Formula & System & Theory & Remark & Harmonic wavenumber [cm-1] \\
\hline
hydroxylated m-ZrO$_2$(-111) with 4.5 bridging OH/nm² & band of the bend of OH bonded to Hf and two Zr (the higher in wavenumber of 2 such; one mode per cell) at the reacting site after the step O-HfCl3* + H2O → O-HfCl2(OH)* + HCl (earlier: HfCl4 binds at O-H and loses Cl as HCl), simulation cell of 1.3 nm² & DFT-PBEsol & such values missed their lab check in r2SCAN+rVV10; the product may have lower forms & 833 \\